Computed values

At the HISS level, $\mathrm{Ru_{i}}$ in monoclinic hafnium oxide in P2$_{1}$/c (net spin 1 μB at charge +1 and 0 μB at charge 0) (remark: such values missed their lab check) shows a vertical transition energy for radiative electron capture, initial charge state +1 of 0.89 eV and a vertical optical ionization energy, electron to the conduction band, initial charge state 0 of 2.81 eV.